{"compound": "InP", "system": "W on the In site (WIn), uncharged, spin magnetic moment 1 μB", "method": "HSE06 (partly with r²SCAN force constants) + T-matrix", "remark": "not checked against measurements; leaves out scattering by the defect's spin or reorientation; from a small supercell, whose images affect the defect strongly", "f_res,min from the phonon scattering phase shifts, sharp or broad resonance [THz]": 3.0}
{"compound": "ZnO", "system": "P on the O site (PO), net charge -1 e", "method": "PBEsol (partly with r²SCAN force constants) + T-matrix", "remark": "not checked against measurements; the defect's scattering is probably a little low; a charged defect's resonance can depend on the cell's size; the change in the bonds probably reaches beyond the atoms calculated", "f_res,min from the phonon scattering phase shifts, sharp or broad resonance [THz]": 2.4}
{"compound": "AlN", "system": "Fe on the Al site (FeAl), +1 charge state with 4 unpaired e⁻", "method": "HSE06 (partly with r²SCAN force constants) + T-matrix", "remark": "not checked against measurements; the defect's scattering is probably a little low; a charged defect's resonance can depend on the cell's size; leaves out scattering by the defect's spin or reorientation", "f_res,min from the phonon scattering phase shifts, sharp or broad resonance [THz]": 6.3}
{"compound": "cubic BN", "system": "interstitial O atom (O_i), net charge -2 e", "method": "HSE06 (partly with r²SCAN force constants) + T-matrix", "remark": "not checked against measurements; the defect's scattering is probably a little low; a charged defect's resonance can depend on the cell's size", "f_res,min from the phonon scattering phase shifts, sharp or broad resonance [THz]": 10}
{"compound": "cubic diamond (C)", "system": "substitutional Ba dopant (BaC), +2 charge state with 2 unpaired e⁻", "method": "r²SCAN + T-matrix", "remark": "not checked against measurements; leaves out scattering by the defect's spin or reorientation", "f_res,min from the phonon scattering phase shifts, sharp or broad resonance [THz]": 4.4}
{"compound": "4H-SiC", "system": "Ir on the C site (IrC), polytype 4H, cubic (k) C lattice site, charge state q = +1", "method": "HSE06 (partly with r²SCAN force constants) + T-matrix", "remark": "not checked against measurements; the defect's scattering is probably a little low; a charged defect's resonance can depend on the cell's size; from a small supercell, whose images affect the defect strongly", "f_res,min from the phonon scattering phase shifts, sharp or broad resonance [THz]": 1.9}
{"compound": "β-Si3N4", "system": "interstitial Mg atom (Mg_i), net charge +2 e", "method": "r²SCAN + T-matrix", "remark": "not checked against measurements; the defect's scattering is probably a little low; a charged defect's resonance can depend on the cell's size; this method makes the pure crystal's conductivity far too high; rough, as an atom is too loosely held to be harmonic", "f_res,min from the phonon scattering phase shifts, sharp or broad resonance [THz]": 3.0}
{"compound": "alpha-Al2O3", "space_group": "R-3c", "system": "Ge on Al's site, charge -1", "method": "r²SCAN + T-matrix", "remark": "not checked against measurements; the defect's scattering is probably a little low; a charged defect's resonance can depend on the cell's size", "f_res,min from the phonon scattering phase shifts, sharp or broad resonance [THz]": 4.1}
{"compound": "Si", "system": "interstitial F atom (F_i), net charge -1 e", "method": "PBEsol (partly with r²SCAN force constants) + T-matrix", "remark": "not checked against measurements", "f_res,min from the phonon scattering phase shifts, sharp or broad resonance [THz]": 2.7}
{"compound": "monoclinic HfO2", "system": "As on the Hf site (AsHf), net charge -1 e", "method": "PBEsol (partly with r²SCAN force constants) + T-matrix", "remark": "not checked against measurements; the defect's scattering is probably a little low; a charged defect's resonance can depend on the cell's size; the host's anharmonic force constants fit less well than usual", "f_res,min from the phonon scattering phase shifts, sharp or broad resonance [THz]": 7.8}
{"compound": "InN", "system": "Ti on the In site (TiIn), net charge +1 e", "method": "HSE06 (partly with r²SCAN force constants) + T-matrix", "remark": "not checked against measurements; the defect's scattering is probably a little low; a charged defect's resonance can depend on the cell's size; from a small supercell, whose images affect the defect strongly", "f_res,min from the phonon scattering phase shifts, sharp or broad resonance [THz]": 4.9}
{"compound": "ZnInGaO4", "space_group": "No. 160", "system": "Ca on the Zn site (CaZn), ordered model, charge q = 0", "method": "PBEsol (partly with r²SCAN force constants) + T-matrix", "remark": "not checked against measurements; the real, disordered material conducts heat much less well", "f_res,min from the phonon scattering phase shifts, sharp or broad resonance [THz]": 4.3}
{"compound": "rutile SnO2", "space_group": "No. 136", "system": "interstitial Ni atom (Ni_i), +2 charge state with 2 unpaired e⁻", "method": "HSE06 (partly with r²SCAN force constants) + T-matrix", "remark": "not checked against measurements; the defect's scattering is probably a little low; a charged defect's resonance can depend on the cell's size; leaves out scattering by the defect's spin or reorientation", "f_res,min from the phonon scattering phase shifts, sharp or broad resonance [THz]": 3.1}